Compound	Space group	Theory	Electronic DOS in a window of about ±0.2 eV centered on the Fermi energy [states/eV per atom]
tetragonal Ag4 Ti3 Zr1	P4mm, No. 99	r2SCAN+rVV10	0.578